Simulation summary

- Ni4PtGeSi2 (space group Pmm2), 1 + 1 superlattice: PBE mean distance from Pt to its 10 nearest neighbours 2.650 Å